Computed values

HfO2 (Pca21), N on O's site next to N on O's site, in its lowest form at each charge
functional: HSE06
remark: not checked against measurements
V_rel (q = +1, EF = VBM): 5.6 Å^3
Ω_rel for q = +1 with EF at the conduction-band minimum: 7.0 Å^3

amorphous In-Ga-Zn oxide (In:Ga:Zn = 1:4:1), Ga atom (bonded to 5 O at 1.91 to 2.04 Å), defect-free, quenched sample 5
functional: HSE06 on r2SCAN geometries
remark: such values missed their lab check; a learned potential made the glass
⁷¹Ga quadrupole coupling C_Q (eQV_zz/h): -11.7 MHz

hydroxylated MgO(111), with 13.1 bridging OH per nm², etch step *Mg + *OH + HF(g) → *Mg-F + H2O(g) (HF turning OH into H2O), 0.91 nm² cell
functional: transition-state theory on r2SCAN+rVV10
remark: not checked against measurements; the saddle may be that of another motion
log₁₀[r(1 Torr, 250 °C)/s⁻¹] for reaction from the gas phase (r per free site): -0.7
log₁₀[r(1 Torr, 600 °C)/s⁻¹] for reaction from the gas phase (r per free site): 1.0
decadic logarithm of the barrier-crossing rate constant in s⁻¹ from the adsorbed state at 25 °C: -8.7
decadic logarithm of the barrier-crossing rate constant in s⁻¹ from the adsorbed state at 250 °C: 0.8
decadic logarithm of the barrier-crossing rate constant in s⁻¹ from the adsorbed state at 600 °C: 5.8

bare Al(111) surface, ordered monolayer of the phosphonic acid C18H39O3P (R-PO(OH)2 → RPO3* + H2, R = octadecyl), 4.84 molecules/nm², 1 per cell
functional: r2SCAN+rVV10 on rev-vdW-DF2 geometries
remark: not checked against measurements
work function of the surface without the monolayer: 4.21 eV